Calculated properties

1. hexagonal MoTe₂, Ir_Mo: DD-RSH-CAM (remark: a further charge may be stable) minimum stable charge state -1 e
2. F/NH-terminated β-Si₃N₄(0001) (6.0 F/nm², 6.0 NH/nm²), etch step (*N)2(*NH)SiF + HCl(g) → (*N)(*NH)SiClF + *NH (HCl breaking the Si-N back bond (to *N)), 1.50 nm² cell: rev-vdW-DF2//r2SCAN+rVV10 (remark: r2SCAN+rVV10 missed its lab check on barriers; a higher saddle may lie on the way; the saddle covers only a later part of the step; the saddle covers only part of the step) reverse activation energy 0.02 eV
3. a single Cu adatom on Al(111) with Zn in a quarter of its top layer: transition-state theory on PBEsol with r2SCAN+rVV10's prefactor (remark: not checked against measurements; the added element's arrangement is assumed) surface-diffusion hop rate per path, lowest-barrier direction, 25 °C 2.5e+09 s⁻¹, surface-diffusion hop rate per path, lowest-barrier direction, 100 °C 1e+10 s⁻¹, surface-diffusion hop rate per path, lowest-barrier direction, 250 °C 5.3e+10 s⁻¹, surface-diffusion hop rate per path, lowest-barrier direction, 400 °C 1.3e+11 s⁻¹
4. rutile SnO₂, Co_Sn, net spin 3 μB at charge 0 and 4 μB at charge -1, in a metastable form at charge 0: HISS (remark: this method missed its lab check) (0/-) level relative to the valence band maximum 0.95 eV, (0/-) level's depth below the conduction band minimum 3.10 eV
5. clean NiAl(110), ordered monolayer of the alkyne C14H26 (R-C≡CH → RCC* + ½ H2, R = dodecyl), 4.33 molecules per nm², 1 per cell: rev-vdW-DF2 number of gauche defects in the chains 0 per cell, mean number of adsorbate–substrate bonds 6 per molecule, average distance from the adsorbate's C to the surface Al atoms it is bonded to 2.05 Å, average distance from the adsorbate's C to the surface Ni atoms it is bonded to 2.10 Å
6. a-InZnO (In:Zn = 1:2), O atom (bonded to 1 In and 3 Zn; 3.19 Å from the defect) at an O vacancy holding one H (charge -1; as H on metal; the missing O was bonded to 4 Zn; nearest metals Zn at 1.7 Å, Zn at 1.7 Å, Zn at 1.9 Å, Zn at 2.3 Å and Zn at 3.2 Å): LAK on r2SCAN geometries (remark: such values missed their lab check; a learned potential made the glass; it may ionize in a larger cell; metals trap two of the electrons, and in HSE06 such forms are almost never as stable as charge +1) nuclear quadrupole coupling constant C_Q of ¹⁷O -1.78 MHz
7. SiH₃/monoclinic HfO₂(-111) adsorption system, bare surface, coverage 0.76 per nm², intact: HSE06-D3//r2SCAN+rVV10 (remark: not checked against measurements) adsorption energy (negative if bound) -1.63 eV
8. surface reaction Ti(CH₃)Cl₃* → Ti(CH₂)Cl₃* + H* over Al-terminated Al₃Ti(110) with a preadsorbed H density of 17.1 per nm², 1.4 nm² cell: rev-vdW-DF2 (remark: this method missed its lab check on clean surfaces' barriers; the search may have missed a lower arrangement of the layer; a lower path may have been missed) activation barrier relative to the adsorbed reactant 1.17 eV
9. wurtzite AlN (#186), Li_Al, charge 0, spin 1, about Cs symmetry, nucleus: Al with 4 N at 1.87 to 1.91 Å, 1.91 Å from the atom with the most spin: HSE06 (remark: the isotropic part lacks core polarization) ²⁷Al principal hyperfine constant A_ii (smallest in magnitude) -10.4 MHz, ²⁷Al principal hyperfine constant A_ii (middle in magnitude) -12.3 MHz, aluminum-27 A-tensor principal value with the largest magnitude -12.5 MHz
10. Ge_2O≡Ge• dangling bond with added SH, near the Al₂O₃/Ge(001) interface, 0.8 Å into the Ge from interface 1, the upper (001) face of Ge against Al2O3: HSE06 (remark: one site in one model; the site was built around H, so may be tight; a lower structure may be missing; not checked against measurements) E_bind (>0 = bound) relative to free SH•, charge 0 before and after 2.42 eV, SH removal energy to a free SH radical with E_F at the germanium valence-band maximum 2.42 eV, SH binding energy vs. the free radical, positive when bound, E_F at Ge mid-gap 2.18 eV, ΔE_b (positive if bound) vs. free •SH, E_F = E_c of Ge 1.85 eV
11. (101) face of α-cristobalite SiO₂ carrying 4.9 NH₂ per nm², etch step (*O)SiF3 + HF(g) + H2O(g) → *OH + H2O(g) + SiF4(g) (HF breaking the last Si-O back bond, with H2O as the proton's relay; once the site has reacted with 2 HF), 1.63 nm² cell: HSE06-D3(BJ)//r2SCAN+rVV10 (remark: not checked against measurements; a proton is already shared or passed in the adsorbed state; the surface is metastable, as it has a lower form) total adsorption energy of the two co-adsorbed reactants (negative for exothermic adsorption) -1.19 eV
12. single Zr adatom at a close-packed step of Pt(100): transition-state theory on RPBE with r2SCAN+rVV10's prefactor (remark: the same calculation in r2SCAN+rVV10 missed its lab check on barriers; the adatom is metastable, as it's lower once it enters or rearranges the surface) ledge-diffusion hop rate per path along the step bottom at 25 °C 0.31 s⁻¹, ledge-diffusion hop rate per path along the step bottom at 100 °C 140 s⁻¹, ledge-diffusion hop rate per path along the step bottom at 250 °C 140000 s⁻¹, ledge-diffusion hop rate per path along the step bottom at 400 °C 6.4e+06 s⁻¹
13. freestanding (-111)-oriented monoclinic Hf₀.₅Zr₀.₅O₂ (P21/c) thin film with a thickness of 6 cation layers, Hf and Zr in alternate planes, 2×1 cell, bare, doped with 2 Y for Hf and 1 O vacancy per 88 Å² cell, dopants in the outermost cation layer: r2SCAN+rVV10 (remark: not checked against measurements; the k-mesh can miss a band edge) ionization energy of the surface near the dopants 6.30 eV, ionisation potential of the surface furthest from the dopants 6.84 eV, χ (dopant-side surface) 2.35 eV, electron affinity χ on the far side of the film 2.89 eV, calculated band gap (counting any surface states) 3.95 eV
14. a-InZnO (In:Zn = 1:3), Zn atom (bonded to 4 O; to 5 O without the defect; 2.10 Å from the defect) at an O vacancy (charge 0; the missing O was bonded to 1 In and 3 Zn; nearest metals In at 1.7 Å, Zn at 1.8 Å, Zn at 2.1 Å, Zn at 2.5 Å and In at 3.3 Å): r2SCAN (remark: such values missed their lab check; a learned potential made the glass; it may ionize in a larger cell) electric quadrupole interaction constant C_Q(⁶⁷Zn) -19.6 MHz, asymmetry parameter of the nuclear quadrupole interaction 0.47
15. HI(a) → H(a) + I(a) on the Rh(111) surface predosed with fluorine to a coverage of 11.9 atoms/nm², 1.01 nm² cell: rev-vdW-DF2 (remark: this method missed its lab check on clean surfaces' barriers; an adsorbed state may be short-lived; no saddle, as the path falls straight to the products) peak energy of the proposed reaction pathway with respect to the adsorbed reactant 0.07 eV
16. reaction SiHCl3* → SiHCl2* + Cl* on Si-terminated MnP-type RhSi(011) (axes b < a < c) precovered with 3.8 CH2CHCH2 per nm², 1.58 nm² cell: optB88-vdW//rev-vdW-DF2 (remark: the same calculation in rev-vdW-DF2 missed its lab check on clean surfaces' barriers; the layer has a lower arrangement that the search missed; the layer rearranges into a higher form than its reference, and a lower one may exist; any barrier to entering the layer is left out; the saddle is mainly another motion than the bond's breaking; further bonds break past the saddle) energy of the activated complex relative to the reactant in the gas phase -0.24 eV